First-principles data

PdSi (space group Pnma), MnP structure with b < a < c, sheared on the (001) plane in the [010] direction, remaining stresses relaxed to zero by r2SCAN (remark: the structure may change to another form before the highest stress; past the first instability in r2SCAN) → min. Pd-Pd distance at max. stress (neighbors defined at zero strain) 2.78 Å, d_max(Pd–Pd) at peak stress over the neighbour pairs of the undeformed lattice 3.56 Å, min. Si-Si distance at max. stress (neighbors defined at zero strain) 2.45 Å, d_max(Si–Si) at peak stress over the neighbour pairs of the undeformed lattice 3.18 Å, smallest palladium–silicon separation at maximum stress between atoms that were neighbours at zero strain 2.46 Å, d_max(Pd–Si) at peak stress over pairs that are neighbors at zero strain 2.73 Å